{"formula": "Co3Ga2Ta", "sg": "P-3m1, no. 164", "xc": "r2SCAN", "density [g/cm3]": 11.00, "E_compound − E_competing phases [meV atom⁻¹]": 34, "cohesion energy [eV per atom]": 4.91, "total density of states (TDOS) at E_F [per eV per atom]": 0.22}